First-principles data

| compound | space group | method | remark | calculated band gap Eg [eV] |
|---|---|---|---|---|
| MnAgSe2 | R3m, no. 160 | optPBE-vdW | not the ground state | 0.00 |